At the r2SCAN meta-GGA level, a substitutional bismuth impurity at the zirconium site (Bi(Zr)) in monoclinic ZrO₂ in P2₁/c (charge +1, atom: Zr with 7 O at 2.05 to 2.30 Å, 3.5 Å from the defect) shows a ground-state q_Bader(Zr) of 2.67 e and a shift in the QTAIM atomic charge of Zr from its value in the defect-free crystal of 0.01 e.
According to r2SCAN meta-GGA, interstitial N in HfZrO4 in Pc (polar orthorhombic phase, Hf and Zr in alternate (001) planes, charge +3) has a Bader charge on a single Zr atom at 3.1 Å from the defect centre of 2.66 e, a Bader charge on a single O atom at 3.3 Å from the defect centre of -1.31 e, a mean QTAIM charge q(O) of 2 atoms 3.4 Å from the centre of the defect of -1.33 e, a Bader charge on a single Zr atom at 3.4 Å from the defect centre of 2.68 e, a Bader charge on a single Hf atom at 3.4 Å from the defect centre of 2.67 e and a Bader charge on a single O atom at 3.7 Å from the defect centre of -1.32 e.